We ran DFT (r2SCAN) on an In atom (bonded to 6 O at 2.09 to 2.60 Å) in glassy InGaZnO4 (non-defective cell, melt-quench realization 2) (remark: such values missed their lab check, which had only other elements; a learned potential made the glass) and found that its quadrupole coupling C_Q of ¹¹⁵In is 124 MHz and its field-gradient asymmetry η is 0.40.